Simulation summary

hexagonal Ti5Si3 (P63/mcm, no. 193), Cd_Si defect
functional: r2SCAN meta-GGA
Cd site moment, m(Cd): 0 μ_B
trace of the relaxation volume tensor: 8.7 Å³
minimum Cd-Ti distance: 2.66 Å
minimum Cd-Si distance: 2.98 Å